DFT results

DFT-LDA gives BeMg3SeTe3 [Cm] (remark: doubtful: it includes the strain energy of another functional's geometry) a formation enthalpy of -0.75 eV atom⁻¹. r²SCAN predicts that BaSr3I4Br4 [Pm] has an average distance from Ba to its 9 nearest neighbors of 3.485 Å and an average distance from Sr to its 9 nearest neighbors of 3.418 Å. r²SCAN predicts that TaAu [P4/mmm] has a minimum optical phonon frequency ω_min at the Γ point (imaginary modes negative) of 104.0 1/cm. r2SCAN+D3(BJ)-ATM+SOC predicts that La2HfZrGe2 [Immm] has a formation enthalpy of -0.70 eV atom⁻¹. r²SCAN gives Ag2TaAsO6 [P-1] a mean clamped-ion dielectric constant of 3.992 and a n_∞ (orientational average) of 1.998. r2SCAN+SOC predicts that MgTi2C [R-3m] has a D(E) averaged from about 0.2 eV below to about 0.2 eV above E_F of 0.522 states/eV per atom and an average v_F of 2.904 10⁵ m/s. r2SCAN+SOC predicts that HfZr4 [I4/m] has a cell volume per atom of 23.1 Å3/atom. r²SCAN gives SrCaGaSbO6 [I-4] an electron effective mass m* of 0.33 m₀. PET-MAD-S 1.6+D3(BJ) (machine-learned potential) gives HfZrS2Se2 [Cm] (uniaxially strained by +3% along [010]) a cell volume per atom of 24.3 Å3/atom. r²SCAN gives Au2InGaSeTe3 [P1] (pressure: 6 GPa) an a-axis length of 6.063 Å, a unit-cell parameter b of 6.364 Å, a c-axis lattice parameter of 7.000 Å, a density of 8.301 g/cc, a nearest-neighbor distance averaged over all atoms of 2.533 Å and a mean radius of the first coordination shell around the gold site of 2.797 Å. PET-MAD-S 1.6 (machine-learned potential) predicts that Mo5W3 [Cmmm] has a cell volume per atom of 15.9 Å3/atom. GGA-PBEsol predicts that CsKAuP [Ama2] (at the lattice parameters of RbKAuP) has a computed minimum vertical band gap of 1.011 eV.